Computed values

Formula  Symmetry  System  Method  Remark  50% accumulation frequency of the lattice thermal conductivity [THz]  MFP at the 50% point of the phonon thermal conductivity accumulation function [nm]
rutile tin dioxide  No. 136  As-on-O substitution, BTE-RTA, T = 300 K, n_def = 1 × 10^20 cm^-3, charge q = +3, As relaxed into a vacancy–As_i-like complex, phonon–electron scattering omitted  r2SCAN + T-matrix and Boltzmann transport  this method missed its lab check on dopants that give free carriers; the defect's scattering is probably a little low  2.3  32
c-boron phosphide  -  Cl interstitial, defect charge +1, conc. 1E20 cm-3, temp. 300 K, relaxation-time approx., w/o free-carrier scattering  PBEsol (partly with r2SCAN force constants) + T-matrix and Boltzmann transport  the same calculation in r2SCAN missed its lab check on dopants that give free carriers; from a small supercell, whose images affect the defect strongly  3.8  560